DFT results

- ZnCl2, sheet: PBEsol electron affinity 3.1 eV
- FeCoAu (space group Pmm2, No. 25): PBEsol calculated energy band gap 0.0 eV